Computed values

When a C atom (bonded to 3 H and Al, and to Ti of the surface) of intact adsorbed AlMe3 on clean (101)-oriented anatase-type TiO2 surface (coverage 0.86 per nm²) is calculated with r²SCAN+rVV10, the length of the shortest carbon–hydrogen bond is 1.09 Å, the longest C-H bond distance is 1.10 Å, the d(C–Al) is 2.11 Å, the C–Ti(surf) bond length is 2.37 Å and the height h above the top non-H atom of the adsorbate-free slab is 1.6 Å.
When a C atom (in C2H6N; bonded to 3 H and N; C-N 1.45 Å) of reacted HfCp(NMe2)3 (split into C9H17HfN2 (on Al and N) and C2H6N (on Al)) on clean (10-10) surface of AlN (coverage 0.59 per nm²) is calculated with r²SCAN+rVV10 (remark: other products may be lower), the length of the shortest carbon–hydrogen bond is 1.09 Å, the longest C-H bond distance is 1.10 Å and the height h above the top non-H atom of the adsorbate-free slab is 2.8 Å.
We ran r²SCAN+rVV10 on a C atom (in C5H5; bonded to 2 H and 2 C) of reacted MgCp2 (turned into C10H10ClMg (with Cl from the slab, on Cl and Si)) on Si0.5Ge0.5(100)-(2×1), with one Cl on each dimer atom (coverage 0.82 per nm²) (remark: one random arrangement of the alloy; other products may be lower) and found that its length of the shortest carbon–hydrogen bond is 1.09 Å, its longest C-H bond distance is 1.10 Å, its shortest C–C bond is 1.49 Å, its longest C–C bond length is 1.50 Å and its height h above the top non-H atom of the adsorbate-free slab is 1.0 Å.
When a C atom (in C3H9OSi; bonded to 2 H, O and C) of the adsorbed product of the step O-H* + SiHMe(OEt)2 → O-SiHMe(OEt)* + EtOH on amorphous SiO2 with 4.1 OH groups/nm² (coverage 0.69 per nm²) is calculated with r²SCAN+rVV10 (remark: one small patch, and a learned potential made the glass; the surface is metastable, as it has a lower form; the product may have lower forms), the length of the shortest carbon–hydrogen bond is 1.09 Å, the longest C-H bond distance is 1.10 Å, the d(C–O) is 1.45 Å, the bonded C–C distance is 1.51 Å and the height h above the top non-H atom of the adsorbate-free slab is -0.5 Å.
We ran r²SCAN+rVV10 on a C atom (bonded to 3 H and In; one of 3 alike) of intact adsorbed InMe3 on a-Si2N2O carrying 1.7 NH2, 3.4 OH and 3.4 NH groups per square nanometre (coverage 0.85 per nm²) (remark: one small patch, and a learned potential made the glass; the surface is metastable, as it has a lower form) and found that its length of the shortest carbon–hydrogen bond is 1.09 Å, its longest C-H bond distance is 1.10 Å, its d(C–In) is 2.19 Å and its height h above the top non-H atom of the adsorbate-free slab is 0.9 Å.
When a C atom (bonded to 2 H, N and C) of intact adsorbed HNEtMe on hydroxylated monoclinic HfO2 (-111) facet with 2.3 terminal OH and 2.3 μ-OH groups per nm² (coverage 0.76 per nm²) is calculated with r²SCAN+rVV10, the length of the shortest carbon–hydrogen bond is 1.09 Å, the longest C-H bond distance is 1.10 Å, the d(C–N) is 1.48 Å, the bonded C–C distance is 1.51 Å and the height h above the top non-H atom of the adsorbate-free slab is 1.5 Å.
We ran r²SCAN+rVV10 on a C atom (bonded to 3 H and Hf) of intact adsorbed Hf(MeCp)2Me(OMe) on Ru(0001)-(2×2) with 0.25 ML of O in hcp sites (coverage 0.57 per nm²) (remark: at best metastable, as a reacted form is lower) and found that its length of the shortest carbon–hydrogen bond is 1.09 Å, its longest C-H bond distance is 1.11 Å, its d(C–Hf) is 2.38 Å and its height h above the top non-H atom of the adsorbate-free slab is 1.5 Å.
We ran r²SCAN+rVV10 on a C atom (in C2H6Al; bonded to 3 H and Al, and to Zn of the surface) of reacted AlMe2Cl (split into C2H6Al (on F, O and Zn) and Cl (on Zn)) on wurtzite ZnO(10-10) fluorinated to 11.9 F/nm² (coverage 0.75 per nm²) (remark: the surface is metastable, as it has a lower form; other products may be lower) and found that its length of the shortest carbon–hydrogen bond is 1.09 Å, its longest C-H bond distance is 1.10 Å, its d(C–Al) is 2.09 Å, its C–Zn(surf) bond length is 2.15 Å and its height h above the top non-H atom of the adsorbate-free slab is 0.2 Å.
When a C atom (bonded to 3 H and B, and to Si of the surface) of intact adsorbed BMe3 on clean (010) face of orthorhombic NiSi (Pnma, shortest axis b) (coverage 0.89 per nm²) is calculated with r²SCAN+rVV10 (remark: the thin slab distorts; the surface is metastable, as it has a lower form), the length of the shortest carbon–hydrogen bond is 1.09 Å, the longest C-H bond distance is 1.10 Å, the d(C–B) is 1.75 Å, the C–Si(surf) bond length is 2.16 Å and the height h above the top non-H atom of the adsorbate-free slab is 2.0 Å.
We ran r²SCAN+rVV10 on a C atom (in C2H4; bonded to 2 H and C, and to 3 W of the surface) of the adsorbed product of the step Et* → CH2=CH2* + H* (earlier: Et is adsorbed alone) on adsorbate-free W (110) facet (coverage 0.88 per nm²) (remark: the product may have lower forms) and found that its length of the shortest carbon–hydrogen bond is 1.10 Å, its longest C-H bond distance is 1.16 Å, its bonded C–C distance is 1.51 Å, its shortest C–W_surf bond distance is 2.34 Å, its longest adsorbate–surface C–W bond is 2.46 Å and its height h above the top non-H atom of the adsorbate-free slab is 1.8 Å.
We ran r²SCAN+rVV10 on a C atom (in a molecule with no bond to the surface; bonded to 3 H and Si; one of 3 alike) of intact adsorbed SiMe3(NEt2) on amorphous Al2O3 with 7.2 OH groups/nm² (coverage 0.90 per nm²) (remark: one small patch, and a learned potential made the glass; the surface is metastable, as it has a lower form) and found that its length of the shortest carbon–hydrogen bond is 1.09 Å, its longest C-H bond distance is 1.10 Å, its d(C–Si) is 1.87 Å and its height h above the top non-H atom of the adsorbate-free slab is 1.2 Å.
We ran r²SCAN+rVV10 on a C atom (bonded to 3 H and N; one of 6 alike) of intact adsorbed HfCp(NMe2)3 on adsorbate-free Pd (111) facet (coverage 0.95 per nm²) and found that its length of the shortest carbon–hydrogen bond is 1.09 Å, its longest C-H bond distance is 1.11 Å, its d(C–N) is 1.47 Å and its height h above the top non-H atom of the adsorbate-free slab is 2.8 Å.
We ran r²SCAN+rVV10 on a C atom (bonded to 3 H and N; C-N 1.47 Å; one of 9 alike) of intact adsorbed Ta(NMe2)5 on clean monoclinic ZrO2(-111) surface (coverage 0.75 per nm²) (remark: partly dissociated, with a bond stretched by over 18%) and found that its length of the shortest carbon–hydrogen bond is 1.09 Å, its longest C-H bond distance is 1.10 Å and its height h above the top non-H atom of the adsorbate-free slab is 1.6 Å.
We ran r²SCAN+rVV10 on a C atom (in C2H5; bonded to 2 H and C, and to Ti of the surface) of the adsorbed product of the step GaEt3 → GaEt2* + Et* on bare TiN(100) (coverage 0.86 per nm²) (remark: the product may have lower forms) and found that its length of the shortest carbon–hydrogen bond is 1.09 Å, its longest C-H bond distance is 1.10 Å, its bonded C–C distance is 1.52 Å, its C–Ti(surf) bond length is 2.20 Å and its height h above the top non-H atom of the adsorbate-free slab is 2.2 Å.
When a C atom (in C2H5O; bonded to 2 H, O and C) of reacted EtOH (split into C2H5O (on Ti) and H (on Ti)) on adsorbate-free Ti (0001) facet (coverage 0.84 per nm²) is calculated with r²SCAN+rVV10 (remark: other products may be lower), the length of the shortest carbon–hydrogen bond is 1.09 Å, the longest C-H bond distance is 1.10 Å, the d(C–O) is 1.45 Å, the bonded C–C distance is 1.51 Å and the height h above the top non-H atom of the adsorbate-free slab is 2.7 Å.